{"formula": "MnCo2Zn3", "sg": "Cmmm", "case": "biaxially strained by -0.5% in the (001) plane", "xc": "GGA-PBEsol", "magnetic moment per atom [μB/atom]": 0.88}
{"formula": "Ta2RuSi2", "sg": "P4/mbm", "xc": "PET-OMat-S (machine-learned potential)", "formation enthalpy [eV atom⁻¹]": -0.57}
{"formula": "Cu2SrGeS4", "sg": "I-42m", "xc": "WC", "remark": "doubtful: it includes the strain energy of another functional's geometry", "formation enthalpy [eV atom⁻¹]": -0.81}
{"formula": "Zr6N", "sg": "P-31m", "case": "uniaxial [11-20] strain of +1%", "xc": "SevenNet-0 (machine-learned potential)", "strain energy per atom [meV per atom]": 0.195, "stress along the uniaxial loading direction (positive for tension) [GPa]": 0.265}
{"formula": "Nb2VPd12", "sg": "I4/m", "xc": "SevenNet-0 (machine-learned potential)", "formation enthalpy [eV atom⁻¹]": -0.35}
{"formula": "MgLa2Cu3Al4", "sg": "P-4m2", "case": "biaxially strained by -3.6% in the (100) plane", "xc": "GGA-PBEsol", "volume [Å^3/atom]": 18.6}
{"formula": "SeOCl2", "sg": "Pca2_1", "xc": "HSE06+D3", "volume [Å^3/atom]": 25.9}
{"formula": "Mo3RuCN", "sg": "Imm2", "xc": "DFT-LDA", "remark": "doubtful: the average over energy may be far from the value at the Fermi level itself, and can even change the other way", "mean density of states in a window of roughly ±0.2 eV centred on EF [states/eV per atom]": 0.678}